Simulation summary

Cd3PbSn2Se4Te2 in C2
functional: PET-OMat-S (machine-learned potential)
volume: 27.9 Å³/atom

ordered Ga0.5Al0.5BN2 in Cm, -2.4% biaxial strain in the (100) plane
functional: PBEsol
volume: 8.0 Å³/atom